Simulation summary

Within DFT (LDA), Si-site Na (Na_Si) in cobalt aluminum silicide Co2AlSi2 (space group P-3m1, No. 164) (25% Na doping) is found to have a mean density of states in a window of roughly ±0.4 eV centred on EF of 0.647 states/eV per atom.
Within TM, a neutral N vacancy (Vac_N) (next to 6 V) in Zr4V2C3N3 (space group P3m1, No. 156) (36-atom host supercell) is found to have a mean density of states in a window of roughly ±0.4 eV centred on EF of 0.383 states/eV per atom, a spin polarisation in the vicinity of the Fermi level of 21.51 %, a total spin magnetic moment of the cell of 4.096 μ_B and a maximum atom-resolved spin moment of 1.247 μ_B.
Within DFT-HSE06, the magnesium copper zinc phosphide Mg3Cu2Zn2P4 (space group P-3m1, No. 164) is found to have a mean density of states in a window of roughly ±0.4 eV centred on EF of 0.020 states/eV per atom.
In-site Pb (Pb_In) (12-fold site) in intermetallic Rh5In6 (space group Immm, No. 71) (16.7% Pb doping) was studied in DFT-PBEsol, where its mean density of states in a window of roughly ±0.4 eV centred on EF equals 0.488 states/eV per atom.
Hf-site Co (Co_Hf) (6-fold site) in hafnium germanide Hf3Ge2 (space group P4/mbm, No. 127) (16.7% Co doping) was studied in DFT (LDA), where its mean density of states in a window of roughly ±0.4 eV centred on EF equals 0.648 states/eV per atom.
Sb substituting for Te (site 2 of 4) in Mo3VTe8 (space group Pmm2) (1 in 16) was studied in v2-sregTM, where its mean density of states in a window of roughly ±0.4 eV centred on EF equals 0.519 states/eV per atom, its spin polarisation in the vicinity of the Fermi level equals -9.31 %, its total spin magnetic moment of the cell equals 1.323 μ_B and its maximum atom-resolved spin moment equals 0.836 μ_B.
Within DFT-r2SCAN, a neutral Mo vacancy (V_Mo) (site 1 of 2) in niobium tungsten molybdenum carbide NbW3Mo2C3 (space group P3m1, No. 156) (36-atom host supercell) is found to have a mean density of states in a window of roughly ±0.4 eV centred on EF of 0.436 states/eV per atom.
Within AM05, vanadium-site Ir (Ir_V) (12-fold site) in vanadium boride V3B2 (space group P4/mbm, No. 127) (1 in every 18 substituted) is found to have a mean density of states in a window of roughly ±0.4 eV centred on EF of 0.442 states/eV per atom.
Y4SiSeS2 (space group P2/m, No. 10) was studied in DFT (LDA), where its mean density of states in a window of roughly ±0.4 eV centred on EF equals 0.344 states/eV per atom.
Co-site Ir (Ir_Co) in intermetallic HfFeCoGa (space group F-43m, No. 216) (1 in every 8 substituted) was studied in PBEsol+SOC, where its mean density of states in a window of roughly ±0.4 eV centred on EF equals 0.493 states/eV per atom.
Within r²SCAN-L, HfZrCS (space group P-3m1, No. 164) is found to have a mean density of states in a window of roughly ±0.4 eV centred on EF of 0.227 states/eV per atom.
Within DFT (LDA), ordered PtS1.25Te0.75 (space group Pm, No. 6) is found to have a mean density of states in a window of roughly ±0.4 eV centred on EF of 0.298 states/eV per atom.
Within DFT-PBEsol, Np-site Ta (Ta_Np) in neptunium telluride NpTe (space group Fm-3m, No. 225) (1 in every 16 substituted) is found to have a mean density of states in a window of roughly ±0.4 eV centred on EF of 3.182 states/eV per atom, a spin polarisation in the vicinity of the Fermi level of 84.78 %, a total spin magnetic moment of the cell of 65.79 μ_B and a maximum atom-resolved spin moment of 3.924 μ_B.
Within DFT (LDA), In substituting for Fe in FeSi (space group Pm-3m) (1 in 16) is found to have a mean density of states in a window of roughly ±0.4 eV centred on EF of 0.675 states/eV per atom.
Within DFT (LDA), Zn-site Au (Au_Zn) in intermetallic V2Ir3Zn (space group P4/mmm, No. 123) (1 in every 4 substituted) is found to have a mean density of states in a window of roughly ±0.4 eV centred on EF of 0.894 states/eV per atom.
Within DFT-r2SCAN, a neutral B-on-Rh antisite in LaRh2B2N (space group I4/mmm) (30-atom cell) is found to have a mean density of states in a window of roughly ±0.4 eV centred on EF of 0.238 states/eV per atom.
Within vdW-DF2, intermetallic VFe14Ir (space group Cmmm, No. 65) (remark: doubtful) is found to have a mean density of states in a window of roughly ±0.4 eV centred on EF of 0.913 states/eV per atom, a spin polarisation in the vicinity of the Fermi level of 9.62 % and a maximum atom-resolved spin moment of 2.397 μ_B.
the molybdenum rhenium selenide Mo3ReSe8 (space group Imm2, No. 44) was studied in DFT (LDA), where its mean density of states in a window of roughly ±0.4 eV centred on EF equals 0.244 states/eV per atom.
the tantalum tungsten nitride TaWN (space group P4/nmm, No. 129) was studied in DFT-r2SCAN, where its mean density of states in a window of roughly ±0.4 eV centred on EF equals 0.263 states/eV per atom, its GH equals 192.3 GPa, its E_VRH equals 484.9 GPa, its elastic constant C11 equals 622.7 GPa, its elastic constant C12 equals 222.8 GPa and its elastic constant C13 equals 201.8 GPa.
the lanthanum indium oxide La5In3O (space group Fmmm, No. 69) was studied in SOGGA, where its mean density of states in a window of roughly ±0.4 eV centred on EF equals 1.082 states/eV per atom.
N-site P (P_N) in Zr2InN MAX phase (25% P doping) was studied in DFT-r2SCAN, where its mean density of states in a window of roughly ±0.4 eV centred on EF equals 0.414 states/eV per atom.
Within rev-vdW-DF2, a neutral Ba vacancy (5-fold site) in Ba4Ag2Ga (space group R-3m) (28-atom cell) is found to have a mean density of states in a window of roughly ±0.4 eV centred on EF of 0.866 states/eV per atom.
Within rev-vdW-DF2, a neutral B vacancy (V_B) in NbBSe (space group R-3m, No. 166) (24-atom host supercell) is found to have a mean density of states in a window of roughly ±0.4 eV centred on EF of 0.318 states/eV per atom.
A neutral Ga-on-N antisite in Zr4GaPN2 (space group P-6m2) (32-atom cell) was studied in DFT-HSE06, where its mean density of states in a window of roughly ±0.4 eV centred on EF equals 0.227 states/eV per atom.